DFT results

When a surface Ru atom (bonded to 9 Ru, and to Cl of the adsorbate; 1.2 Å below the adsorbate-free surface's top heavy atom) beside intact adsorbed BCl3 on Ru(0001)-(2×2) with 0.25 ML of O in hcp sites (coverage 0.99 × 10¹⁴ cm⁻²) is calculated with r2SCAN+rVV10 (remark: at best metastable, as a reacted form is lower), the shortest bond length Ru-Ru is 2.58 Å, the longest bond length Ru-Ru is 2.72 Å and the bond length Ru-Cl (to the adsorbate) is 2.52 Å.